formula  symmetry  system  method  remark  result
Ga4MnRe3Si4  I4mm  +3% strain applied along the [110] axis  PET-MAD-S 1.6 (machine-learned potential)  -  lowest optical phonon frequency at Γ (imaginary shown as negative) 98.17 cm-1
H2La2SSe  P-3m1  -  MACE-MPA-0+D3(BJ) (machine-learned potential)  -  lowest optical phonon frequency at Γ (imaginary shown as negative) 88.43 cm-1
hexagonal lanthanum(III) oxide  -  -  r²SCAN  -  lowest optical phonon frequency at Γ (imaginary shown as negative) 102.3 cm-1; direction-averaged lattice contribution to the thermal conductivity at 300 K 4.120 W m-1 K-1; phonon thermal conductivity κ_ph in the plane normal to c at 300 K 4.215 W m-1 K-1; lattice thermal conductivity κ_L along c at 300 K 3.929 W m-1 K-1; orientation-averaged phonon thermal conductivity at 300 K for isotopically pure material 4.121 W m-1 K-1
Mg2SSe2Zn  P3m1  -  PET-MAD-S 1.6 (machine-learned potential)  -  lowest optical phonon frequency at Γ (imaginary shown as negative) 31.82 cm-1
RuTa5  C2/m  -3% strain applied along the [010] axis  PET-OMat-S (machine-learned potential)  -  lowest optical phonon frequency at Γ (imaginary shown as negative) 112.0 cm-1
1T-platinum disulphide  -  under biaxial strain of -3% in the (10-10) plane  r2SCAN+D3(BJ)  -  lowest optical phonon frequency at Γ (imaginary shown as negative) 307.2 cm-1
BaNi2O7Sn2  I4/mmm  -  HSE  not the ground state  lowest optical phonon frequency at Γ (imaginary shown as negative) 103.1 cm-1
Co2MnSn4  R-3m  -  GGA-PBEsol  -  lowest optical phonon frequency at Γ (imaginary shown as negative) 96.19 cm-1
4H-stannic sulfide  P6_3mc  sheared by +2.25% between the [1-100] and [11-20] axes  r2SCAN+D3(BJ)  -  lowest optical phonon frequency at Γ (imaginary shown as negative) 25.74 cm-1
HfPtS4  P-3m1  +2% biaxial strain in the (0001) plane, other dimensions held  SevenNet-0+D3(BJ) (machine-learned potential)  -  lowest optical phonon frequency at Γ (imaginary shown as negative) 32.67 cm-1
Ba3In2As3P  C2  at 2 GPa  PET-OMat-S (machine-learned potential)  -  lowest optical phonon frequency at Γ (imaginary shown as negative) 41.50 cm-1
AlCd2CuS4  I-4  cell parameters taken from CuHg2AlS4  HSE  -  lowest optical phonon frequency at Γ (imaginary shown as negative) 65.69 cm-1